crystal, space group, system, functional, remark, result
Ti10AuSb5, C2, "neutral V_{Sb} defect (next to 2 Au and 8 Ti), 32-atom cell, from the pure elements", optPBE-vdW, doubtful: it includes the strain energy of another functional's geometry, formation energy 2.45 eV
(001) NbMn4P2 surface, P42/mnm, 9.0 Å film, r2SCAN, -, surface energy 2.85 J/m²